First-principles data

Co_5 cluster on α-cristobalite SiO$_{2}$(101) with 4.9 single silanols per nm², best structure from the search, no reaction with the substrate
functional: r2SCAN+rVV10
remark: this method missed its lab check; may include a change of the surface itself; rests on an intact structure that is metastable against reacting with the surface
adatom detachment energy (one atom, final state an isolated adatom): 2.34 eV

cluster of 6 Pd atoms on W(110) precovered with 0.5 ML of O at threefold sites in a (2×1) pattern, best structure from the search, no reaction with the substrate
functional: GGA-PBEsol
remark: the same calculation in r2SCAN+rVV10 missed its lab check; a larger cell may hold a lower, longer shape; rests on an intact structure that is metastable against reacting with the surface; the flat form isn't level
adatom detachment energy (one atom, final state an isolated adatom): 0.07 eV
energy to split into supported clusters of 4 and 2 atoms: -0.46 eV
energy to split into supported clusters of 3 and 3 atoms: -2.19 eV

a 6-atom Nb cluster on graphene, lowest form found, unreacted with the surface
functional: r2SCAN+rVV10
remark: this method missed its lab check; the program warned about an electronic state
adatom detachment energy (one atom, final state an isolated adatom): 4.09 eV

supported Mg_5 cluster on NH$_{2}$- and NH-covered β-Si$_{3}$N$_{4}$(10$\bar{1}$0) (4.5 and 4.5 per nm², respectively), best structure from the search, no reaction with the substrate
functional: GGA-PBEsol
remark: the same calculation in r2SCAN+rVV10 missed its lab check; may include a change of the surface itself
adatom detachment energy (one atom, final state an isolated adatom): 0.63 eV